Simulation summary

| Compound | System | Functional | Remark | Quadrupole interaction constant C_Q of the ⁷¹Ga nucleus [MHz] |
|---|---|---|---|---|
| amorphous ternary oxide containing gallium and zinc in a mole ratio of 5 to 1 | Ga atom (bonded to 4 O; 3.06 Å from the defect) at interstitial H (charge +1; as a hydroxyl; nearest metals Ga at 2.5 Å, Ga at 2.6 Å, Ga at 3.1 Å, Ga at 3.4 Å and Ga at 3.5 Å) | LAK on r²SCAN geometries | such values missed their lab check; a learned potential made the glass; the sign means little, as η is near 1 | 20.1 |